DFT results

compound  symmetry  case  functional  remark  result
ordered Cd0.75Hg0.25Te  R3m, rhombohedral  uniaxial strain ε = +2.25% along [1-100]  DFT-r2SCAN  -  atomic volume 35.6 Å^3/atom
ordered BeS0.5Se0.5  P-4m2, tetragonal  -  DFT-HSE06  -  computed lowest direct bandgap 3.666 eV
W2IrNi  Pmmm  -  DFT-PBEsol  without LO-TO splitting  highest-frequency Γ mode without LO–TO splitting 242 cm^-1
Mg2ZnAl6  C2/m, monoclinic  -  DFT-PBEsol  -  near-Fermi-level density of states (DOS, window half-width ≈ 0.2 eV) 0.343 states/eV per atom
RbKBr2F2  Cmcm, orthorhombic  +3% isotropic strain within the (100) plane  PET-MAD-S 1.6+D3(BJ) (machine-learned potential)  -  strain energy Es 7.961 meV per atom; average in-plane stress (tensile positive) 1.566 GPa
molybdenum  -  +1.6% isotropic strain within the (110) plane  DFT (LDA)  -  near-Fermi-level density of states (DOS, window half-width ≈ 0.2 eV) 0.607 states/eV per atom; Fermi velocity averaged over the Fermi surface 8.039 10⁵ m/s; strain energy Es 11.62 meV per atom; average in-plane stress (tensile positive) 7.175 GPa
Pd4Mg3In5  P-43m, cubic  -  DFT-PBEsol  -  atomic volume 20.9 Å^3/atom
BaSrMgAs2  Cmc2_1, orthorhombic  -  MACE-MPA-0 (machine-learned potential)  -  Hill shear modulus 21.84 GPa; isotropic Young's modulus in the Voigt–Reuss–Hill (VRH) scheme 54.58 GPa; Voigt-Reuss-Hill Poisson ratio ν_VRH 0.250; polycrystalline P-wave velocity 3.894 km s⁻¹; S-wave velocity of the polycrystalline material 2.250 km s⁻¹; elastic-constant Debye temperature TD 237.4 K
KTlSn2Br6  R3, rhombohedral  -  DFT-PBEsol  -  atomic volume 36.1 Å^3/atom
AsP5  Cm, monoclinic  -  rVV10  doubtful: the gap is so narrow that the bands may be inverted  orientationally averaged effective hole mass (harmonic average) 0.457 mₑ
KB2AsO6  R-3, rhombohedral  -  TASK  doubtful  orientationally averaged effective hole mass (harmonic average) 2.974 mₑ
MgY3N  Pmmm, orthorhombic  -  DFT (LDA)  -  near-Fermi-level density of states (DOS, window half-width ≈ 0.2 eV) 0.754 states/eV per atom
TiNbZn2  P4/mmm  -1% uniaxial strain along [100]  DFT-PBEsol  -  atomic volume 15.1 Å^3/atom
ordered In0.4Al0.6P  I-4m2, tetragonal  under 3 GPa  PBE0  -  computed bandgap energy 2.69 eV
L12 Ni3Pd  -  -  HISS  -  frequency of the lowest Γ-point optical mode (negative values denote imaginary frequencies) 151.4 cm^-1
AlB5P5As  Pm, monoclinic  uniaxial strain ε = -1% along [010]  DFT-r2SCAN  without LO-TO splitting  highest-frequency Γ mode without LO–TO splitting 765 cm^-1
WMoS3Se  P3m1, trigonal  -  PET-MAD-S 1.6+D3(BJ) (machine-learned potential)  -  atomic volume 18.5 Å^3/atom
Y2HfTiN2O4  C2, monoclinic  -  WC  -  orientationally averaged effective hole mass (harmonic average) 1.112 mₑ
LuCoIn5  P4/mmm, tetragonal  -  vdW-DF-C09  -  atomic volume 21.3 Å^3/atom
Nb3Ir5  Amm2, orthorhombic  -  DFT-PBEsol  without LO-TO splitting  highest-frequency Γ mode without LO–TO splitting 277 cm^-1
Al3AsSb2  Pmm2  -  DFT-PBEsol  -  polycrystalline P-wave velocity 4.967 km s⁻¹; S-wave velocity of the polycrystalline material 2.786 km s⁻¹; elastic-constant Debye temperature TD 307.9 K
In2GaNAs2  I-4m2  -  DFT-PBEsol  without LO-TO splitting  highest-frequency Γ mode without LO–TO splitting 406 cm^-1
SiCN2  Pmn2_1, orthorhombic  +2% isotropic strain within the (001) plane  DFT-HSE06  -  computed lowest direct bandgap 3.294 eV
LiSrCuCl3F3  P1, triclinic  -  DFT (LDA)  not the ground state  magnetization M 0.19 μB/atom